{"formula": "a-HfO2 (6.7 OH/nm²)", "case": "methoxo(methyl)bis(methylcyclopentadienyl)hafnium adsorbed on a full inhibitor layer of aniline (bound by aniline + OH* → C6H6N* + H2O; 4.2 per nm²), 10 Pa gas pressure, 1.19 nm² cell", "xc": "transition-state theory on rev-vdW-DF2//r2SCAN+rVV10", "remark": "not checked against measurements; one patch of a glass that a learned potential made; with estimated vibrations", "log10 of the equilibrium fractional coverage by the intact molecule, ignoring reactions (250 °C)": -9.1}
{"formula": "bare Mo(110)", "case": "tricarbonyl(trimethylenemethane)ruthenium adsorbed on a full inhibitor layer of (dimethylamino)trimethylsilane (bound by SiMe3(NMe2) → SiC5H14N* + ½ H2; 2.0 per nm²), 1.54 nm² cell, gas at 10 Pa", "xc": "transition-state theory on r2SCAN+rVV10", "remark": "not checked against measurements; it binds more strongly between the inhibitors; its electronic state is in doubt; with estimated vibrations", "log10 of the equilibrium fractional coverage by the intact molecule, ignoring reactions (250 °C)": -11.2}
{"formula": "a-Ta2O5 (4.7 OH/nm²)", "case": "bis(ethylcyclopentadienyl)ruthenium adsorbed on a full inhibitor layer of butanethiol (bound by BuSH + OH* → C4H9S* + H2O; 3.1 per nm²), less one molecule per cell,, 10 Pa gas pressure, 1.27 nm² cell", "xc": "transition-state theory on rev-vdW-DF2//r2SCAN+rVV10", "remark": "not checked against measurements; one patch of a glass that a learned potential made; the slab has a lower form; with estimated vibrations", "log10 of the equilibrium fractional coverage by the intact molecule, ignoring reactions (250 °C)": -3.1}
{"formula": "clean ruthenium (0001) surface", "case": "bis(cyclopentadienyl)ruthenium adsorbed on a full inhibitor layer of acetic acid (bound by AcOH → C2H3O2* + ½ H2; 7.6 per nm²), less one molecule per cell,, 10 Pa gas pressure, 1.57 nm² cell", "xc": "transition-state theory on r2SCAN+rVV10", "remark": "not checked against measurements; with estimated vibrations", "log10 of the equilibrium fractional coverage by the intact molecule, ignoring reactions (250 °C)": -8.3}
{"formula": "H-covered Si0.5Ge0.5(100)-(2×1) in which both atoms of every dimer carry one H each", "case": "tricarbonyl(trimethylenemethane)ruthenium adsorbed, 10 Pa gas pressure, 1.22 nm² cell", "xc": "transition-state theory on optB88-vdW//r2SCAN+rVV10", "remark": "not checked against measurements; one random arrangement of the alloy", "log10 of the equilibrium fractional coverage by the intact molecule, ignoring reactions (250 °C)": -8.4}
{"formula": "bare W(110)", "case": "(cyclopentadienyl)tris(dimethylamido)hafnium adsorbed on a full inhibitor layer of trimethoxy(phenyl)silane (bound by SiPh(OMe)3 → SiC9H13O3* + ½ H2; 1.3 per nm²), 1.48 nm² cell, gas at 10 Pa", "xc": "transition-state theory on rev-vdW-DF2//r2SCAN+rVV10", "remark": "not checked against measurements; with estimated vibrations", "log10 of the equilibrium fractional coverage by the intact molecule, ignoring reactions (250 °C)": -6.2}
{"formula": "hydroxylated monoclinic ZrO2(-111), with 4.5 bridging OH per nm²", "case": "trimethoxy(propyl)silane adsorbed, 1.33 nm² cell, gas at 10 Pa", "xc": "transition-state theory on rev-vdW-DF2//r2SCAN+rVV10", "remark": "not checked against measurements; includes a rearrangement of the surface", "log10 of the equilibrium fractional coverage by the intact molecule, ignoring reactions (250 °C)": -2.6}
{"formula": "a-TiO2 (4.1 OH/nm²)", "case": "MoCl5 adsorbed on a full inhibitor layer of (dimethylamino)trimethylsilane (bound by SiMe3(NMe2) + H* → SiC3H9* + C2H7N; 3.4 per nm²), 10 Pa gas pressure, 1.46 nm² cell", "xc": "transition-state theory on rev-vdW-DF2//r2SCAN+rVV10", "remark": "not checked against measurements; one patch of a glass that a learned potential made; with estimated vibrations", "log10 of the equilibrium fractional coverage by the intact molecule, ignoring reactions (400 °C)": -9.8}
{"formula": "a-MoO3 surface (4.1 OH nm⁻²) representing the native oxide of molybdenum", "case": "HfCl4 adsorbed, 10 Pa gas pressure, 1.46 nm² cell", "xc": "transition-state theory on HSE06-D3(BJ)//r2SCAN+rVV10", "remark": "not checked against measurements; one patch of a glass that a learned potential made", "log10 of the equilibrium fractional coverage by the intact molecule, ignoring reactions (250 °C)": -3.8}
{"formula": "a-Al2O3 (7.2 OH/nm²)", "case": "dicarbonyl(methylcyclopentadienyl)(nitrosyl)molybdenum adsorbed on a full inhibitor layer of acetylacetone (enol) (bound by Hacac + OH* → C5H7O2* + H2O; 3.6 per nm²), less one molecule per cell,, 10 Pa gas pressure, 1.11 nm² cell", "xc": "transition-state theory on rev-vdW-DF2//r2SCAN+rVV10", "remark": "not checked against measurements; one patch of a glass that a learned potential made; the slab has a lower form; with estimated vibrations", "log10 of the equilibrium fractional coverage by the intact molecule, ignoring reactions (250 °C)": -9.2}
{"formula": "amorphous Si3N4 surface with 4.3 NH2 nm⁻² and 4.3 NH nm⁻²", "case": "Mo(CO)6 adsorbed on a full inhibitor layer of HCOOH (bound by HCOOH + NH2* → CHO2* + NH3; 4.3 per nm²), less one molecule per cell,, 10 Pa gas pressure, 1.16 nm² cell", "xc": "transition-state theory on ωB97M-V//r2SCAN+rVV10", "remark": "not checked against measurements; one patch of a glass that a learned potential made; the slab has a lower form; with estimated vibrations", "log10 of the equilibrium fractional coverage by the intact molecule, ignoring reactions (250 °C)": -6.5}
{"formula": "a-SiO2 (4.1 OH/nm²)", "case": "(cyclopentadienyl)tris(dimethylamido)hafnium adsorbed on a full inhibitor layer of trimethoxy(phenyl)silane (bound by SiPh(OMe)3 + H* → SiC8H11O2* + CH4O; 2.1 per nm²), less one molecule per cell,, 10 Pa gas pressure, 1.45 nm² cell", "xc": "transition-state theory on optB88-vdW//r2SCAN+rVV10", "remark": "not checked against measurements; one patch of a glass that a learned potential made; the reference layer relaxed to a lower form; the slab has a lower form; with estimated vibrations", "log10 of the equilibrium fractional coverage by the intact molecule, ignoring reactions (250 °C)": -2.0}